[r2SCAN] largely disordered NbNi/a-Al₂O₃ interface (remark: a learned potential made the glass; this method failed its lab check): effective metal work function = 3.725 eV
[r²SCAN+rVV10] tetragonal YSi₂(001) deposited on rhombohedral NaInS₂(101̄4) (remark: this method failed a lab check: work of separation): separation work = 0.60 J m⁻²
[r²SCAN+rVV10 with HSE06 band edges] monolayer ZrS2 on HfN(100) (remark: this method failed a lab check: a barrier's change between two contacts, against spectra): Schottky barrier Φn = 0.312 eV, Schottky barrier Φp = 1.674 eV
[r²SCAN+rVV10] I4/mmm ZrAl3(101) on Fm-3m ZrO2(110) (remark: this method failed a lab check: work of separation): separation work = 1.60 J m⁻²
[HSE06] cubic InP(110) with a cubic ZnTe(110) overlayer: VBO (ZnTe relative to InP) = 0.33 eV
[r2SCAN] substitutional Se on Ge or Si sites at the Ge/Si(001) interface, incorporated dose: 1.69x10^14 at/cm2: relative energy when substituting for Ge in the bulk-like region of Ge (main interface site = 0) = 0.14 eV
[r²SCAN+rVV10] cubic CuBr(110) with a cubic Ge(110) overlayer (remark: not checked against measurements): VBO (Ge relative to CuBr) = 0.37 eV, CBO (Ge relative to CuBr) = -0.13 eV; vs experimental value: the interface of Ge with CuBr: valence band offset 0.7 eV (in size, photoemission), conduction band offset 1.6 eV (in size, photoemission)
[a dielectric-dependent hybrid + SOC] β-In₀.₅Al₁.₅O₃/β-Ga₁.₅Al₀.₅O₃ interface, pseudomorphic on β-Ga₂O₃(2̄01): CBO (β-Ga1.5Al0.5O3 relative to β-In0.5Al1.5O3) = -0.632 eV, calculated band gap of β-In0.5Al1.5O3 = 6.107 eV, calculated band gap of β-Ga1.5Al0.5O3 = 5.409 eV